[DFT (PBE)] GaAlTeO6 (space group P-42_1m), (100) slab, 6.9 Å thick film: EA = 6.56 eV
[r2SCAN+D3(BJ)] alpha-PtO2 (space group P-3m1), sheet, 2 layers: EA = 5.46 eV
[DFT (PBE)] B-type Sc2O3 (space group C2/m), (100) slab, 4.3 Å thick film: EA = 1.91 eV
[HSE06@PBE] AgAlCl4 (space group C2/m), two-dimensional crystal, number of layers: 1: EA = 2.81 eV
[PBE0@PBE] PbSnSSe (space group R3m), (11-20) slab, 4.3 Å thick film: EA = 2.86 eV
[DFT (PBE)] BP, film with its surfaces parallel to the (110) planes, thickness ≈ 11 Å, As substituted for the outermost P: EA = 4.90 eV
[rev-vdW-DF2] ordered In0.5Al0.5P0.5As0.5 (space group P3m1), (11-20) slab, 6.2 Å thick film: EA = 4.64 eV
[DFT (PBE)] ZnSiN2 (space group R-3m), (11-20) slab, 7.1 Å thick film (remark: doubtful: the cell's symmetry or starting geometry may have kept it from a lower structure): EA = 4.40 eV
[PBE+D3(BJ)] ordered W0.75Mo0.25S2 (space group Cm), two-dimensional crystal, 2L (remark: doubtful): EA = 3.95 eV
[DFT (PBE)] Bi2Te3-type In2Te3, (11-20) slab, 4.3 Å thick film: EA = 4.34 eV
[DFT (PBE)] zinc blende GaAs, (110) slab, 6.1 Å thick film: EA = 4.66 eV; vs observed: electron affinity 4.07 eV (single crystal, (110) face, photoelectric threshold minus gap)
[HSE06 hybrid DFT] Cs2SnBrCl5 (space group I4mm), (100) surface, 14.8 Å film: EA = 4.28 eV